DFT results

r²SCAN on HSE06 geometries run on beta-Si3N4 (P63/m), Pd on Si's site, charge 0, spin 1, about C1 symmetry, nucleus: Pd with 4 N at 1.88 to 2.05 Å, part of the defect and with the most spin (remark: transition-metal guests' couplings missed their lab check; the ground state is unsure; the orbital term is left out, and may be large) finished: anisotropic hyperfine parameter b for ¹⁰⁵Pd (A∥ = a + 2b) = 13.2 MHz